We ran r2SCAN+rVV10 on a neutral vacant magnesium site in ordered Mg0.5Cd0.5S0.5Te0.5 (I2_12_12_1) (cell size N_atoms = 32) (remark: doubtful) and found that its net spin moment of the cell is 0.425 μB and its largest spin moment on one atom is 0.128 μB.

We ran SOGGA11 on a neutral vacant indium site in ordered In0.5Al0.5Sb (P-4m2) (cell size N_atoms = 32) (remark: doubtful) and found that its net spin moment of the cell is 0.000 μB and its largest spin moment on one atom is 0.000 μB.